Calculated properties

## net ALD reaction IrF6(g) + 3/2 N2H4(g) → Ir(s) + 6 HF(g) + 3/2 N2(g)
ωB97M(2) with measured sublimation enthalpies results
remark: the same calculation in ωB97M-V missed its lab check
reaction enthalpy at 298 K: -8.46 eV

## α-Al2O3 in R-3c, C on Al's site, neutral, 1 unpaired electron, C relaxed off the site, 1e20 defects/cm³
PBEsol (partly with r²SCAN force constants) + T-matrix and Boltzmann transport results
remark: the same calculation in r2SCAN missed its lab check; leaves out scattering by the defect's spin or reorientation
mean phonon-defect scattering rate (2 THz): 0.54 ns⁻¹
mean phonon-defect scattering rate (3 THz): 2.8 ns⁻¹
mean phonon-defect scattering rate (4 THz): 10 ns⁻¹
mean phonon-defect scattering rate (6 THz): 93 ns⁻¹
mean phonon-defect scattering rate (8 THz): 140 ns⁻¹
mean phonon-defect scattering rate (12 THz): 180 ns⁻¹

## am-InGaZnO4, O atom (bonded to 1 In and 2 Ga; 3.96 Å from the defect) at an O vacancy holding two H (charge +2; as one H on metal and a hydroxyl; the missing O was bonded to 3 In and 1 Zn; nearest metals In at 1.8 Å, Zn at 2.0 Å, In at 2.4 Å, In at 2.6 Å and Ga at 3.5 Å)
HSE06 on r²SCAN geometries results
remark: such values missed their lab check; a learned potential made the glass; includes a lasting rearrangement of the glass
quadrupole coupling C_Q of ¹⁷O: 3.91 MHz

## SiO2(101) (α-cristobalite) terminated by 2.4 OH and 2.4 trimethylsilyloxy groups per nm², band of the symmetric Si-C stretch of CH3 bonded to Si (mixed with the motion of the slab's own bonds; 4 modes per cell), computational cell 1.6 nm² in area
rev-vdW-DF2 results
remark: not checked against measurements; one of several forms of this termination; less sure, as it couples to atoms that were held
infrared intensity (per cell, field normal to the surface): 15 km/mol